Simulation summary

compound, space group, system, method, remark, result
wurtzite AlN, -, "pair made of Hf replacing Al and a N self-interstitial, charge +1, spin 1/2, about C1 symmetry, nucleus: Al with 4 N at 1.86 to 1.89 Å, 5.21 Å from the atom with the most spin", DFT-HSE06, the isotropic part lacks core polarization, principal ²⁷Al hyperfine value (smallest in size) 4.99 MHz; principal ²⁷Al hyperfine value (middle in size) 5.10 MHz; principal ²⁷Al hyperfine value (largest in size) 7.56 MHz
B4 ZnO, -, "pair made of Sn replacing Zn and an interstitial H atom, μ_tot(q = +2) = 1 μB, μ_tot(q = +1) = 0 μB", r²SCAN + one-dimensional multiphonon theory with HSE06 coupling, "one charge is never the lowest (negative U); the pair isn't bound at some charges; such values missed their lab check badly, and real capture can be far faster", direct multiphonon capture cross-section at 300 K (hole capture at charge +1) 1.1e-20 cm²
amorphous Co65W35, -, "melt-quenched, begun with parallel moments", LDA on PBEsol geometries, not fully relaxed; a learned potential made the glass, mean size of an atom's magnetic moment 0.08 μB; largest size of an atom's magnetic moment 1.15 μB
Si–H oxidation in Si(SiH3)2F–H (Si model cluster) by ClO⁻(aq), -, "3 extra explicit H2O, [etchant] = 1 M, multistep oxidation pathway", B3LYP-D4/C-PCM, "this method missed its lab check; only the oxidant's O transfer was searched, and its Cl transfer may be much faster", Gibbs energy rise at 25 °C (between the two points that set ωB97M-V's barrier) 34.0 kJ/mol
zinc-blende AlP, -, "Ru replacing Al, charge +1, defect conc. 1E20 cm-3, w/o free-carrier scattering", HSE06 (partly with r²SCAN force constants) + T-matrix and Boltzmann transport, the same calculation in r2SCAN missed its lab check on dopants that give free carriers; the defect's scattering is probably a little low, lattice thermal conductivity at 300 K (with only the defect's force-constant change) 88.6 W/(m K)
adlayer of NiCp on Ni/Si-terminated NiSi(010) (axes b < a < c), -, 1.73 nm² surface supercell, optB88-vdW//rev-vdW-DF2, "not checked against measurements; the surface itself rearranges; a forced packing, past saturation", "mean formation energy per adsorbate (4.0 per nm², against Ni(s), CH4(g) and H2(g)) 4.92 eV"
As on Al's site near the interface of Al2O3 on cation-terminated In0.5Ga0.5As(001), -, "2.1 Å into the amorphous Al2O3 from interface 1, the upper cation-terminated (001) face of In0.5Ga0.5As against Al2O3, at a site bonded to 6 O", DFT-HSE06, one site in one model; one charge is only metastable; includes a wider rearrangement of the stack; not converged with the cell's size; this method missed its lab check; includes rebonding, mass-weighted displacement ΔQ between the charge states (+2/0) 18.2 amu^½ Å
beta-Si3N4, -, "pair made of B replacing Si and C replacing Si, net spin moment: 1 μB for charge 0, 0 μB for charge -1, metastable defect configuration for charge -1", DFT-r2SCAN, the pair isn't bound at some charges; such values missed their lab check, "effective phonon energy (charge 0, along the 0/-1 configuration coordinate) 61 meV; relaxation energy (charge -1, from the geometry of charge 0) 0.88 eV; Huang Rhys factor (charge -1, from the geometry of charge 0) 12; effective phonon energy (charge -1, along the 0/-1 configuration coordinate) 68 meV; emission width at 0 K (electron capture at charge 0) 0.64 eV"
"HF2⁻-mediated aqueous cleavage, with NH4⁺, of the Si-Si bond of Si(OH)-Si at a cage corner, in a ten-atom silicon cluster model capped with H mimicking a (111) face", -, "3 extra explicit H2O, [preassociated etchant] = 1 M, associative mechanism", PBE0-D3(BJ)/SMD//B3LYP-D4, this method missed its lab check; the change with temperature is unreliable, "log10 of the Eyring rate per bond in s⁻¹ (80 °C, 1 mol/L of preassociated etchant) 0.0"
F_O defect in a-In-Ga-Zn-O with a cation ratio of In:Ga:Zn = 1:1:2, -, where the removed O had bonds to In (2.04 and 2.17 Å) and Zn (2.07 and 2.10 Å), HSE06 (relaxed in HSE06), a learned potential made the glass; not checked against measurements; one site in one model, "reaction energy of filling the O vacancy (negative if favourable) (from ½F2, charge 0 when empty and +1 when filled, Fermi level at the conduction band minimum) -3.86 eV"
"In-Ga-Zn oxide (amorphous, 2:2:1 metal atomic ratio)", -, "O atom (bonded to 2 In and 1 Ga; 3.46 Å from the defect) at interstitial H (charge -1; as a hydroxyl; nearest metals In at 2.6 Å, Ga at 2.7 Å, In at 2.8 Å, Ga at 2.8 Å and In at 2.8 Å)", LAK on r²SCAN geometries, "such values missed their lab check; a learned potential made the glass; metals trap two of the electrons, and in HSE06 such forms are almost never as stable as charge +1; includes a lasting rearrangement of the glass", quadrupole coupling C_Q of ¹⁷O 5.04 MHz
a single Nb adatom on Zr(0001), -, -, DFT-PBEsol, the same calculation in r2SCAN+rVV10 missed its lab check on metal adatoms, adsorption energy from the free atom (negative if bound) -5.671 eV
cubic diamond (C), -, "pair made of a substitutional Ge impurity and a substitutional N impurity, lowest-energy structure taken separately for each charge", DD-r²SCAN, -, transition level above valence band (0/-1) 4.57 eV; pressure coefficient of the transition level's height above the valence band (0/-1) 4 meV/GPa; pressure coefficient of the transition level's depth below the conduction band (0/-1) 2 meV/GPa
Ni2Si, Pnma, "Ga on Si's site, rich limits set by the pure elements or spontaneous vacancies, ignoring other compounds", DFT-r2SCAN, not checked against measurements, "solution energy (Ni-rich, Ga from bulk Ga) -1.12 eV; solution energy (Si-rich, Ga from bulk Ga) 0.47 eV"
amorphous In-Zn oxide (In:Zn = 1:2), -, "O atom (bonded to 2 In and 2 Zn; 2.86 Å from the defect) at an O vacancy holding one H (charge +1; as H on metal; the missing O was bonded to 2 In and 2 Zn; nearest metals Zn at 1.9 Å, In at 2.0 Å, Zn at 2.3 Å, In at 2.4 Å and Zn at 3.3 Å)", DFT-r2SCAN, "not checked against measurements; a learned potential made the glass; without the cell's charged background, about 0.2 eV higher per unit of positive charge; with the core hole its sign may differ", initial-state O 1s binding-energy shift (relative to its element's mean in the defect-free film) 0.14 eV; initial-state O 1s binding-energy shift (relative to the same atom without the defect) -0.20 eV
monoclinic HfO2, -, "pair made of W replacing Hf and an interstitial H atom, charge -1, spin 1, about C1 symmetry, nucleus: H with 1 W at 1.64 Å, part of the defect, 1.64 Å from the atom with the most spin", DFT-HSE06, -, principal ¹H hyperfine value (smallest in size) -22.9 MHz; principal ¹H hyperfine value (middle in size) -52.8 MHz; principal ¹H hyperfine value (largest in size) -59.4 MHz
In-Ga-O in the amorphous phase (In:Ga at. ratio 2:1), -, "O atom (neighbours Ga at 1.80 Å (which has 4 O), Ga at 1.81 Å (4 O); 1.99 Å from the defect) at an O vacancy (charge 0; the missing O was bonded to 2 In and 1 Ga; nearest metals In at 1.7 Å, In at 1.7 Å, Ga at 2.6 Å, Ga at 3.1 Å and Ga at 3.3 Å), broadened by 1 eV, energy scale aligned to the experimental peak of ZnO", r²SCAN with a full core hole, not checked against measurements; a learned potential made the glass; it may ionize in a larger cell, peak cross-section of the O K-edge absorption (1st of 3 peaks) 1.03 Mb; peak cross-section of the O K-edge absorption (2nd of 3 peaks) 0.85 Mb; peak cross-section of the O K-edge absorption (3rd of 3 peaks) 0.48 Mb
aqueous oxidation of the Si-Si bond of SiH(OSiH3)(SiH3)-SiH3 (a cluster model of silicon's native oxide) by ClO⁻, -, "3 extra explicit waters, c(etchant) = 1 mol/L, oxidation in one step", ωB97M-V/SMD//B3LYP-D4, this method missed its lab check, "electronic energy of the reactant complex relative to the separated reactants -29.4 kJ/mol; electronic energy of the transition state relative to the separated reactants (2 Si-O bonds form, Si-Si breaks and O-Cl breaks) -29.4 kJ/mol; electronic energy of the product complex relative to the separated reactants -552.2 kJ/mol"
V substituting for Cu in amorphous Cu50Zr50, -, averaged over the different sites, PBEsol on r²SCAN geometries, not checked against measurements; a learned potential made the glass, substitution energy (against bulk V and bulk Cu) 0.95 eV
amorphous Al2O3 between TiN(001) electrodes with 5.2 more O per nm², -, N atom (bonded to 5 Ti at 2.07 to 2.20 Å; 3.1 Å from the defect's centre; in the electrode's outer plane) at N on O's site (1.9 Å into the amorphous Al2O3 from the electrode's outer plane) in a stack, r²SCAN ΔSCF, "atoms' shifts narrowly missed their lab check; one small model of the interface; the stack has a lower, rebuilt form", "core-level N 1s binding energy (from the Fermi level, calibrated to one measured line) 396.40 eV; core-level N 1s binding-energy shift (relative to the mean line inside the electrode without the defect) -0.89 eV"
"SiMe3(NHSiMe3) adsorbed on fluorinated bixbyite Y2O3(111), with 3.1 bridging F per nm²", -, "coverage 0.52 per nm², intact", ωB97M-V//r²SCAN+rVV10, not checked against measurements, adsorption energy (negative if bound) -1.25 eV
Sb substitutional at the S site of freestanding single-layer GaS, -, -, DFT-HSE06, -, most stable charge with Fermi level in mid gap -1 e; highest stable charge 1 e; lowest stable charge -1 e
ordered In0.5Al0.5P, P-4m2, As replacing In, DD-RSH-CAM, -, highest stable charge 2 e
bare α-quartz SiO2(0001) surface closed by Si–O–Si bridges, -, "O atom (bonded to C and Al, and to Si of the surface) of intact adsorbed AlMe2(OiPr), at a coverage of 0.70/nm²", r²SCAN+rVV10, -, bond length O-C 1.45 Å; bond length O-Al 1.81 Å; bond length O-Si (to the surface) 1.87 Å; height above the adsorbate-free surface's top heavy atom 1.5 Å
"CH3OH* → CH2OH* + H* on Ru(10-15) with 2.4 nm⁻² of preadsorbed N,N'-dimethylacetamidinate", -, "1.69 nm² cell, Me-amd: N,N'-dimethylacetamidinate", rev-vdW-DF2, not checked against measurements, reaction energy (each species adsorbed separately) -0.21 eV
parallel bilayer of CdI2-type ZnBr2 on SnSe2 midway between AbC AbC and AbC BcA stacking, -, "anion positions in capital letters, lowest plane first, strained to remove the lattice mismatch", rev-vdW-DF2 in Quantum ESPRESSO on VASP's geometries, not checked against measurements; sensitive to the choice of valence shells, energy relative to AbC AbC stacking 14.09 meV per unit cell
"hydroxylated hexagonal La2O3(0001), with 10.0 OH per nm²", -, "F atom (bonded to Mo, and to La of the surface; accepting 2 H bonds from O) of intact adsorbed MoF6, coverage 0.83 per nm²", r²SCAN on r²SCAN+rVV10 geometries, "one of several forms of this termination; the surface is metastable, as it has a lower form; a bond of the surface opens; a little less sure, as it converged slowly", "Bader charge of F (with the core hole, counting its charge) -0.02 e; adsorbate's gain of Bader electrons with the core hole (which overstates the charge transfer) 0.20"
4-layer stack of WSi2N4 in AbBcBbA CaAbAaC AbBcBbA BcCaCcB stacking, -, "atomic planes listed from the bottom, A/B/C for anions and a/b/c for cations", rev-vdW-DF2, not checked against measurements, spacing between the facing atomic planes of layers 1 and 2 (from the bottom) 2.996 Å; spacing between the facing atomic planes of layers 2 and 3 (from the bottom) 2.996 Å; spacing between the facing atomic planes of layers 3 and 4 (from the bottom) 2.997 Å
substitutional H at the Ni site 1.4 Å below the Al-terminated NiAl(100) surface, -, "H at the side of the vacancy, vacancy formation included", RPBE on rescaled rev-vdW-DF2 geometries, "the same calculation in rev-vdW-DF2 missed its lab check on pure metals; metastable, as the impurity lies lower away from the site; reference state: run without spin, though it may be magnetic", "segregation energy (from the like site 4.3 Å deep, negative if this site is favored) -0.26 eV"
CH3CH* → CH2CH* + H* on Si-terminated HfSi(210) (b < c < a), -, -, harmonic transition-state theory on RPBE//rev-vdW-DF2, -, "log10 of the forward rate constant in s⁻¹ (200 °C) 5.4; log10 of the forward rate constant in s⁻¹ (300 °C) 6.8; log10 of the forward rate constant in s⁻¹ (400 °C) 7.7; log10 of the backward rate constant in s⁻¹ (300 °C, per site at unit coverages) 9.8"
ZnInGaO4, R3m, "B replacing Zn, modeled as ordered, q = +1 defects at 1E20/cm³, no phonon scattering by electrons or holes", PBEsol (partly with r²SCAN force constants) + T-matrix and Boltzmann transport, "the same calculation in r2SCAN missed its lab check on dopants that give free carriers; the real, disordered material conducts heat much less well", mean phonon-defect scattering rate from the mass change alone (1.5 THz) 0.35 ns⁻¹
Ta3N5, Cmcm, "Rh replacing Ta, 8f Wyckoff site, 6 N neighbours, mean distance 2.09 Å", DFT-HSE06, this charge state isn't settled, "distance from the Rh atom to its nearest neighbour, N (charge +5) 1.82 Å; displacement of the Rh atom from the lattice site (charge +5) 0.27 Å; distance from the Rh atom to its nearest neighbour, N (charge +4) 1.89 Å; displacement of the Rh atom from the lattice site (charge +4) 0.22 Å; distance from the Rh atom to its nearest neighbour, N (charge +3) 1.94 Å; displacement of the Rh atom from the lattice site (charge +3) 0.12 Å"